{"formula": "AgIn0.375Ga0.625Se2", "sg": "I-42d", "case": "random alloy", "xc": "HSE06 hybrid DFT", "calculated band gap [eV]": 1.22}
{"formula": "IrSbS0.5Te0.5", "sg": "P213", "case": "random mixed crystal", "xc": "HSE06 hybrid DFT", "calculated band gap [eV]": 1.67}
{"formula": "ordered Ba0.8Ca0.2S", "sg": "R-3m", "xc": "r2SCAN+rVV10", "calculated band gap [eV]": 2.41}
{"formula": "CaV0.75Ti0.25O3", "sg": "Pnma", "case": "random mixed crystal", "xc": "HSE06 hybrid DFT", "calculated band gap [eV]": 1.74}
{"formula": "Ga7BN8", "sg": "Cm", "xc": "r2SCAN meta-GGA", "calculated band gap [eV]": 2.54}
{"formula": "Be0.933V0.067Te", "sg": "F-43m", "case": "random mixed crystal", "xc": "HSE06 hybrid DFT", "calculated band gap [eV]": 1.53}
{"formula": "V2O3(SeO3)2", "sg": "P21/c", "xc": "r2SCAN+rVV10", "calculated band gap [eV]": 2.23}
{"formula": "Sr1.5Ca0.5SiO4", "sg": "P21/c", "case": "random mixed crystal", "xc": "HSE06 hybrid DFT", "calculated band gap [eV]": 6.36}